| formula | space group | system | functional | remark | result |
|---|---|---|---|---|---|
| trigonal HfS3TeZr | No. 156 | Hf-site vanadium, substitution level 1/4 | r²SCAN+D3(BJ) | - | ΔE_sub 3.59 eV |
| tetragonal As2FeNiRb | No. 119 | (100) surface plane, 3.8 Å thick layer | PBE | doubtful | E_vac − EF 4.20 eV |
| Mo3SSe2Te3 | - | sheet | WC | doubtful: it includes the strain energy of another functional's geometry | mixing energy relative to isostructural MoSTe and MoSeTe sheets 3.366 meV/atom |
| iron(II) sulfide | - | Au_Fe defect in a sheet, x_Au = 25% | LDA | - | E_vac − EF 4.68 eV |
| rhombohedral AsClLuTl | No. 160 | sheet, 2-layer | LDA | doubtful | ionization potential (IP) 5.25 eV |
| monoclinic In2N5Sc2Y | No. 12 | (100) surface plane, 9.5 Å thick layer | PBE | - | surface energy γ 1.99 J m-2 |
| rhombohedral hafnium nitride chloride | No. 166 | Hf_i^{0} defect, biaxial ε∥ = +1.6%, (0001) plane in the ordered lattice's basis, cell size 24 atoms | PBE+D3(BJ) | - | net spin magnetisation per cell 2.031 μ_B |
| monoclinic ordered Si0.5Ge0.5O2 | No. 4 | (100) surface plane, 4.3 Å thick layer | r2SCAN | - | conduction band minimum below the vacuum level 3.54 eV |